| compound | symmetry | case | functional | remark | ionization energy [eV] |
|---|---|---|---|---|---|
| (100) orthorhombic Al2BP3 surface | Imm2 | film 7.2 angstroms in thickness | PBEsol | - | 5.56 |
| CsClF6 | R-3 | (11-20) surface, 3.9 Å film | r²SCAN+SOC | - | 8.03 |
| ytterbium fluoride | - | thin (010)-oriented layer, thickness t ≈ 10 Å | HSE06 | 4f levels left out | 10.86 |
| (010) monoclinic In5NP3As surface | Cm | film 4.0 angstroms in thickness | HSE06 | - | 5.94 |
| CdBr2 | - | sheet | LDA | - | 7.46 |
| (110) orthorhombic ordered Cd0.75Hg0.25Se surface | Pmc2_1 | film 11.3 angstroms in thickness | HLE17 | - | 7.11 |
| In4AlP4Sb | Cm | (11-20) surface, 8.4 Å film | sX-LDA | - | 5.41 |
| (010) monoclinic scandium aluminate surface | P2_1/m | film 6.5 angstroms in thickness | HSE06 | - | 6.40 |